Simulation summary

Q: What does r2SCAN+rVV10 give for C₉H₈MnO₈ in P1̄?
A: The calculated band-gap energy is 2.01 eV.

Task: estimate the r2SCAN+U result for KV6O11 in P21.
Answer: b-axis electron effective mass 4.9 m_0, electron effective mass along a direction 5° from [100] 6.3 m_0 and conduction-band effective mass at 5° from the normal to the (001) plane 12 m_0